Calculated properties

| Compound | Symmetry | Functional | Result |
|---|---|---|---|
| tetragonal Zn$_2$GeTe$_4$ | I$\bar{4}$ | HSE06 | calculated least direct gap 1.18 eV |
| tetragonal BaLaSbSe | P4/mmm | HSE06 | calculated least direct gap 0.32 eV; density 5.53 g/cm³ |
| orthorhombic CdZnAs$_4$ | F222 | HSE06 | calculated least direct gap 1.63 eV |
| monoclinic PbLa$_3$Pd$_3$AuO$_{10}$ | Pm | r2SCAN | calculated least direct gap 1.36 eV |